| formula | space group | theory | result |
|---|---|---|---|
| BaYTe2 | P4/mmm | DFT-PBEsol | elastic constant C13 7.57 GPa; elastic constant C33 128.1 GPa; elastic constant C44 13.18 GPa; intraband plasma frequency ωp (isotropic average) 3.843 eV; in-plane Drude plasma frequency 3.854 eV; ωp ∥ c 3.821 eV |
| LaSc2Ga2N5 | R-3m | PET-OMAD-S (machine-learned potential) | wavenumber of the lowest-lying optical phonon at the Brillouin zone centre (negative if imaginary) -49.69 cm⁻¹ |